{"formula": "β-Si3N4 (0001) with surface densities of 6.0 nm⁻² for NH2 and 6.0 nm⁻² for NH", "case": "N atom (in BClH3N2; bonded to 2 H and N; donating an H bond to N) of the adsorbed product of the step N-BCl2* + N2H4 → N-BCl(NHNH2)* + HCl (earlier: BCl3 binds at N-H and loses Cl as HCl), coverage 0.67 per nm²", "xc": "HSE06 ΔSCF on r2SCAN+rVV10 geometries", "remark": "its lab check passed, but had no case like this; the product may have lower forms", "binding energy Eb of the nitrogen 1s level with respect to the vacuum level of the surface without adsorbates (calibrated to one measured line) [eV]": 403.55, "nitrogen 1s core-electron binding energy shift (ΔCEBE) from the same level in the substrate [eV]": 3.12}
{"formula": "hafnon (HfSiO4)", "case": "Si_Hf–H_i complex, charge 0, spin 1/2, about C1 symmetry", "xc": "PBEsol on HSE06 geometries", "remark": "this charge is never the stable one", "combined contribution of all hydrogen atoms to the net spin magnetisation [electrons]": 0.10, "combined contribution of all hafnium atoms to the net spin magnetisation [electrons]": 0.01, "combined contribution of all oxygen atoms to the net spin magnetisation [electrons]": 0.35, "combined contribution of all silicon atoms to the net spin magnetisation [electrons]": 0.55}